formula  space group  case  method  remark  result  measured
Mn2Cr5SbO12  P-1  (10-1) surface  r²SCAN+U  -  specific surface energy 1.36 J/m2  -
LiZn2Be2AlS6(320) slab  Pna2_1  -  r²SCAN  -  specific surface energy 0.45 J/m2  -
CsHf24Sb20Te8  P-6m2  -  r²SCAN  -  total magnetic moment per atom 0.00 μB per atom  -
corundum-type Mg4Ta2O9  -  wavelength: 653  HSE06 with independent particles, at 653 nm  -  real part of the refractive index at 653 nm from HSE06 bands (provided the direct gap exceeds the photon energy) 1.89; HSE06 birefringence at 653 nm (if below the direct band gap) 0.054  -
corundum-type Ti2O3  R-3c  -  r²SCAN  -  Wulff-averaged surface energy 1.37 J/m2; Wulff area fraction of the main facet family 62 %; flatness of the minimum-surface-energy crystal shape 1; elongation of the Wulff polyhedron 1.17; Wadell sphericity of the Wulff polyhedron 0.91; energy of formation for a particle 5 nanometres in size -3.048 eV per atom  -
As2Se2S  C2/m  (100) surface  r²SCAN+rVV10  -  VBM depth below vacuum 5.36 eV  -
PbSe2O5  C2/c  -  r²SCAN+rVV10  -  theoretical density 5.55 g/cm^3; formation energy with respect to competing phases 46 meV atom⁻¹; atomization energy per atom 3.83 eV per atom  PbSe2O5 (monoclinic): density = 5.93 g/cm³ (X-ray diffraction)
Al8Cr7Se20  R3m  -  r²SCAN+rVV10  the magnetic order is undecided  max. atomic moment 3.58 Bohr magnetons  -
Cs2Bi6O3S6Cl2  C2/m  -  r²SCAN  -  computed smallest direct gap 1.11 eV  -
Ba15Cu8PdW8O48  Pmm2  -  r²SCAN+U  -  max. atomic moment 0.73 Bohr magnetons; spontaneous magnetization 0.00 T; ferromagnetic stabilization energy relative to the lowest competing magnetic order -20 meV per magnetic atom  -
V32N3  P2/m  -  r²SCAN  -  average volume per atom 12.6 Å³/atom  -
Ba2ThAs2Se  R-3m  -  r²SCAN+rVV10  -  average volume per atom 32.7 Å³/atom  -